* α-quartz silica, F$_{\mathrm{O}}$-V$_{\mathrm{Si}}$ complex, charge -2, spin 1/2, about C1 symmetry, nucleus: Si with 4 O at 1.58 to 1.66 Å, 3.54 Å from the atom with the most spin: PBEsol on HSE06 geometries (remark: HSE06, which gave the structure, may spread the hole too far; the isotropic part lacks core polarization) ²⁹Si Fermi contact term -8.32 MHz, ²⁹Si anisotropic hyperfine parameter b (with A∥ = a + 2b) -4.72 MHz
* cyclo[C(CHCH)CH(O)CHCHCHCH]* → cyclo[C(CHC)CH(O)CHCHCHCH]* + H* on Ru(10$\bar{1}$5): rev-vdW-DF2 (remark: this method missed its lab check) transition-state energy relative to the adsorbed reactant 0.05 eV
* gas-phase reaction AgCp + H2O → Ag(OH) + CpH: PBE0-D3(BJ) (remark: not checked against measurements) enthalpy change of the reaction at 298 K 74.0 kJ/mol, molar reaction entropy Δ_rS_m at 298 K and 1 bar 5 J/(mol K)
* amorphous InGaZnO4 (cooled at 3 K/ps), O atom (bonded to 3 Ga and 1 Zn; 3.45 Å from the defect) at an O vacancy holding one H (charge -1; as H on metal; the missing O was bonded to 2 In and 1 Ga; nearest metals Ga at 1.7 Å, In at 1.8 Å, In at 2.2 Å, Ga at 3.3 Å and Zn at 3.5 Å): r2SCAN (remark: not checked against measurements; a learned potential made the glass; it may ionize in a larger cell; metals trap two of the electrons, and in HSE06 such forms are almost never as stable as charge +1; without the cell's charged background, about 0.2 eV higher per unit of positive charge; with the core hole its sign may differ) initial-state ΔBE(O 1s) vs. the O mean in the defect-free film 0.28 eV, change in the atom's initial-state O 1s binding energy on introducing the defect -0.28 eV
* the reaction CH3CHCH3* → CH3CCH3* + H* on Al-terminated Al3Ti(110): harmonic transition-state theory on optB88-vdW//rev-vdW-DF2 (remark: the same calculation in rev-vdW-DF2 missed its lab check on barriers) log10(k$_f$/s⁻¹) at 200 °C -1.4, log10(k$_f$/s⁻¹) at 300 °C 1.0, log10(k$_f$/s⁻¹) at 400 °C 2.8, log10 of the reverse rate coefficient in s⁻¹ per surface site at 300 °C, for unit coverages of the reacting species 4.4
* bare TiN(100), reaction Ru(EtCp)2 → C14H17Ru* + H* (by C-H scission, on the surface's metal atoms; Ru(EtCp)2 = bis(ethylcyclopentadienyl)ruthenium) at a full inhibitor layer of pivalic acid (bound by tBuCOOH → C5H9O2* + ½ H2; 3.9 per nm²), 1.78 nm² cell, gas at 10 Pa: transition-state theory on optB88-vdW//r²SCAN+rVV10 (remark: not checked against measurements; from a constrained structure, not a true saddle; its electronic state is in doubt; the final products' energy is unknown; the reference layer relaxed to a lower form; with estimated vibrations) log10(r$_{net}$ / s⁻¹) per site at 150 °C, competing reactions neglected -28.8, log10(r$_{net}$ / s⁻¹) per site at 250 °C, competing reactions neglected -23.5, log10(r$_{net}$ / s⁻¹) per site at 350 °C, competing reactions neglected -19.8
* gallium-doped Hf$_{0.5}$Zr$_{0.5}$O$_2$ in the polar Pca2_1 phase, Ga on 6.25% of cation sites with compensating V_O on 1.56% of O sites, epitaxial constraint: polar phase (111), biaxial strain +1%, orientation of lowest energy for this phase, 1 SQS, Hf$_{15}$Zr$_{15}$Ga$_2$O$_{63}$: r²SCAN+rVV10 (remark: not checked against measurements) total energy difference with respect to the Pca2_1 ferroelectric film 0.0 meV per formula unit
* transformation of SiF$_3$(OB(OH)$_2$) into SiF$_3$(OP(O)(OH)$_2$) by aqueous H$_3$PO$_4$ with release of B(OH)$_3$, 1 M undissociated species in pure water, implicit solvent only: LC-ωPBE-D3(BJ)/SMD//B3LYP-D4 (remark: checked against only a few measurements) free energy of reaction ΔG$_r$ (T = 25 °C) 7.9 kJ/mol